Crystal & Case & Method & Remark & Result \\
\hline
SiH2(NMe2)2 adsorbed on α-quartz SiO2(0001) with 9.7 geminal silanols per nm² & coverage 0.70 per nm², intact & r²SCAN+rVV10 & - & surface distortion energy 0.43 eV; ΔE$_{def}$ of the adsorbate 0.17 eV; adsorbate-surface interaction energy relative to the deformed fragments -1.26 eV; E$_{c}$^nl contribution to E$_{ads}$ -0.34 eV \\
OH on clean InP(110) & coverage 0.68 per nm², intact & r²SCAN+rVV10 & - & surface distortion energy 1.64 eV; ΔE$_{def}$ of the adsorbate 0.00 eV; adsorbate-surface interaction energy relative to the deformed fragments -3.88 eV; E$_{c}$^nl contribution to E$_{ads}$ -0.10 eV; adsorption ΔZPE 0.13 eV; ω$_{max}$ of the adsorbate (harmonic) 3583 cm⁻¹ \\
benzaldehyde adsorbed on bare Ru(0001) & coverage 0.99 per nm², intact & r²SCAN+rVV10 & - & surface distortion energy 0.27 eV; ΔE$_{def}$ of the adsorbate 1.88 eV; adsorbate-surface interaction energy relative to the deformed fragments -5.97 eV; E$_{c}$^nl contribution to E$_{ads}$ -0.93 eV \\
PCl$_{3}$/hydroxylated α-Al$_{2}$O$_{3}$(0001), bridging OH density 15.3 nm⁻² & coverage 0.73 per nm², intact & r²SCAN+rVV10 & at best metastable, as a reacted form is lower in r2SCAN+rVV10 & surface distortion energy 0.04 eV; ΔE$_{def}$ of the adsorbate 0.03 eV; adsorbate-surface interaction energy relative to the deformed fragments -0.64 eV; E$_{c}$^nl contribution to E$_{ads}$ -0.30 eV; adsorption ΔZPE 0.01 eV; ω$_{max}$ of the adsorbate (harmonic) 488 cm⁻¹ \\